VTaNb2N4 in P3m1, P3m1 ordering, 14% unlike pairs
functional: PET-OMat-S (machine-learned potential)
ΔE relative to the P3m1 ordered structure (9% unlike pairs): 0.822 meV atom⁻¹